Simulation summary

| formula | system | functional | post-reaction outward dipole of the simulation cell minus that of the pre-reaction surface (any gas-phase product excluded) [e Å] |
|---|---|---|---|
| H-terminated Si(110) (one H per surface Si atom) | etch step (*Si)(*SiH)2SiF + HF(g) + H2O(g) → (*SiH)2SiF2 + *SiH + H2O(g) (HF breaking the Si-Si back bond, with H2O as the proton's relay), computational cell spanning 1.25 nm² in the surface plane | r²SCAN+rVV10 | -0.15 |